Simulation summary

| Crystal | System | Theory | Remark | Result |
|---|---|---|---|---|
| aqueous oxidation of the Si-Si bond of SiH2(SiH3)-SiH3 (a cluster model of silicon) by H2O2 with F⁻ | 3 additional explicit water molecules, 1 M preassociated etchant, stepwise oxidation | ωB97M-V/SMD//B3LYP-D4 | this method missed its lab check | Gibbs energy of activation at 25 °C taken as the largest increase from the reactants or any preceding minimum 106.0 kJ/mol; log10 of the reaction rate per bond in 1/s from the Eyring equation at 25 °C with the preassociated etchant complex at 1 M -5.8 |
| aqueous cleavage of the In-N bond of In(OH)2(H2O)-NHIn(OH)2(H2O) (a cluster model of InN) by H2O2 (keeping its O-O bond) | plus 3 explicit H2O, etchant conc. 1 M, route beginning with attachment of the incoming group to the metal | r2SCAN-D4/SMD//B3LYP-D4 | this method missed its lab check; the metal has fewer neighbors than in many solids, so may react far more easily than its film; the metal may hold too few waters; ωB97M-V's barriers on metals are below measured ones; forms with a further bridge, which can be much lower, were left out | Gibbs energy of activation at 25 °C taken as the largest increase from the reactants or any preceding minimum 64.3 kJ/mol; log10 of the pseudo-first-order Eyring rate constant per bond in s⁻¹ at 25 °C and 1 mol/L etchant 1.5 |
| the aqueous cleavage of the Si-O bond of SiF3-OSiH3 (a cluster model of SiO2) by H3PO4 with H3O⁺ | 3 further explicit waters, etchant at 1 mol/L, its parts already together, associative path | r2SCAN-D4/SMD//B3LYP-D4 | this method missed its lab check; rough, as its top isn't a saddle | Gibbs energy of activation at 25 °C taken as the largest increase from the reactants or any preceding minimum 45.0 kJ/mol; log10 of the reaction rate per bond in 1/s from the Eyring equation at 25 °C with the preassociated etchant complex at 1 M 4.9 |
| the aqueous cleavage of the Si-O bond of Si(OH)3-OH by H3PO4 | 3 further explicit waters, etchant at 1 mol/L, associative path | DLPNO-CCSD(T)/CBS//B3LYP-D4 plus ωB97M-V/SMD solvation | this method missed its lab check | Gibbs energy of activation at 25 °C taken as the largest increase from the reactants or any preceding minimum 68.3 kJ/mol; log10 of the pseudo-first-order Eyring rate constant per bond in s⁻¹ at 25 °C and 1 mol/L etchant 0.8 |